First-principles data

formula  system  theory  remark  thermochemical threshold E$_{th}$(0 K) [eV]
gas-phase dissociative ionization e⁻ + PMe2(OiPr) → PMe2 + OiPr⁺ (rearranged) + 2 e⁻  -  r2SCAN-D4//ωB97X-D3(BJ)  not checked against measurements  9.06
gas-phase dissociative electron attachment e⁻ + YCp2(SiH3) → YCp2 + SiH3⁻  -  B2GP-PLYP-D3(BJ)//ωB97X-D3(BJ)  not checked against measurements  1.62
the gas-phase dissociative electron attachment e⁻ + SbMe2Ph → SbMe2⁻ + Ph  -  PBE0-D3(BJ)//ωB97X-D3(BJ)  not checked against measurements  2.10
gas-phase dissociative electron attachment e⁻ + AsCl2(OtBu) → AsCl(OtBu) + Cl⁻  -  CCSD(T)//ωB97X-D3(BJ)  not checked against measurements  -0.23
the gas-phase dissociative electron attachment e⁻ + HfCl3(OEt) → HfCl3 + OEt⁻  -  CCSD(T)//ωB97X-D3(BJ)  not checked against measurements  3.81
gas-phase ion-pair formation e⁻ + Se(NHMe)(NEtMe) → Se(NHMe)⁻ + NEtMe⁺ (rearranged) + e⁻  -  CCSD(T)//ωB97X-D3(BJ)  not checked against measurements  5.73
the gas-phase ion-pair formation e⁻ + Fe(iPr-amd)2 → Fe(iPr-amd)⁺ + iPr-amd⁻ + e⁻  iPr-amd: N,N'-diisopropylacetamidinato  PBE0-D3(BJ)//ωB97X-D3(BJ)  not checked against measurements  8.10
the gas-phase dissociative ionization e⁻ + MoCl4(thf)2 → MoCl3(thf)2⁺ + Cl + 2 e⁻  thf: tetrahydrofuran  r2SCAN-D4//ωB97X-D3(BJ)  not checked against measurements  9.20